Within OFR2, rhenium on the germanium site in pyrochlore In2Ge2O7 (1/8 substitution) (remark: doubtful: the moment doesn't fit the electron count, so bands are partly filled on this k-mesh) is found to have a computed widest gap near the Fermi level of 0.754 eV and a computed gap between filled and empty levels of 0.000 eV. As measured, undoped In2Ge2O7 (C2/m) has a band gap of 4.43 eV.